We ran ωB97X-D3(BJ) on the reactant complex of the gas-phase protolysis AlF3 + HCl → AlClF2 + HF (singlet) and found that its distance between the H and F atoms that become bonded in the reaction is 2.52 angstrom and its Mayer bond index of the H-F bond that the reaction creates is 0.00.
When a surface Ta atom (bonded to 4 N, and to N of the adsorbate; 0.5 Å below the adsorbate-free surface's top heavy atom) beside intact adsorbed HfCp(NMe2)3 on bare cubic TaN(100), distorted (coverage 0.65 per nm²) is calculated with r2SCAN+rVV10 (remark: the thin slab distorts; the surface is metastable, as it has a lower form; a bond of the surface opens), the shortest Ta–N bond length is 2.21 angstrom, the distance from Ta to its farthest bonded N neighbor is 2.29 angstrom and the substrate–adsorbate bond distance d(Ta–N) is 2.26 angstrom.
When gaseous Sb(SiH3)2⁺ (cation of: bis(silyl)antimony) is calculated with ωB97M-V//ωB97X-D3(BJ), the 2S+1 (ground state) is 1.
When the reaction Al* + PMe3(g) → Al(PMe3)* at a top Al atom (originally bonded to 4 F and 2 O) on amorphous form of AlOF (reconstructed surface, 1.39 nm² cell) is calculated with HSE06-D3(BJ)//r2SCAN+rVV10 (remark: not checked against measurements; a state may be metastable; one site of one small amorphous model), the ΔE of ligand uptake is -1.11 eV.
When a Si atom (bonded to 2 Cl, and to O of the surface) of intact adsorbed SiCl2 on hydroxylated α-Al2O3(0001), with 15.3 bridging OH per nm² (coverage 0.73 per nm²) is calculated with PBEsol ΔSCF on r2SCAN+rVV10 geometries (remark: not checked against measurements), the Si 2p3/2 BE shift from Si with 2 bonded Cl neighbors in SiCl2 vapor is -3.36 eV.
We ran HSE06 on interstitial Mo in monoclinic HfO2 (P21/c) (net spin 1 μB at charge +3 and 2 μB at charge +2, in a metastable form at charge +2) (remark: a lower electronic state was found; such values missed their lab check) and found that its PL FWHM (0 K, electron capture, initial charge +3) is 0.44 eV.
When Au ad-cluster of 2 atoms on Al(111) (without surface reaction) is calculated with r2SCAN+rVV10 (remark: this method missed its lab check), the energy of the heaped or upright form less the flat-lying form is 1.64 eV.
We ran scalar-relativistic r2SCAN on an isolated S⁰–I⁰ atom pair (lowest-energy electronic solution found) and found that its HOMO level at 2 Å separation is -5.18 eV and its HOMO level at 2.2 Å separation is -5.57 eV.
We ran HSE06 on near-interface oxygen vacancy in a-Al2O3/a-In3GaZn2O8 (d = 1.4 Å from interface 2 into a-Al2O3, local coordination 3 × Al, E_F = E_V (a-In3GaZn2O8), μ ref. O2 molecule) (remark: one site in one model; a nearby site is lower; a lower state of another sort isn't counted; includes a wider rearrangement of the stack; a lower structure may be missing; not checked against measurements) and found that its formation energy of the +2 charge state is 0.20 eV.
When Sr2TiO4:Sn (Ruddlesden-Popper structure, 2 Sn in place of Ti per 4 f.u.) (lowest arrangement found, stress-free, space group Cmmm, the ideal Ruddlesden-Popper cell's axes a ≤ b) is calculated with PBEsol on r2SCAN+rVV10 geometries (remark: not checked against measurements; its symmetry isn't settled), the average Born effective charge of Sr along the a axis is 2.38 e, the mean strontium dynamical effective charge along the b axis is 2.38 e, the mean Sr Born charge Z* parallel to the c axis is 2.72 e, the average Born effective charge of Sn along the a axis is 4.95 e, the mean tin dynamical effective charge along the b axis is 4.95 e and the mean Sn Born charge Z* parallel to the c axis is 3.71 e.
We ran ωB97M-V//ωB97X-D3(BJ) on Cl loss from TiCl4(AsH3)⁺ to give TiCl3(AsH3)⁺ in the gas phase (remark: not checked against measurements) and found that its dissociation energy at 0 K is 1.52 eV.
When a single Pt adatom on Co(0001) (unreacted with the surface) is calculated with r2SCAN+rVV10 (remark: this method missed its lab check), the binding energy relative to the free atom (positive = bound) is 5.37 eV.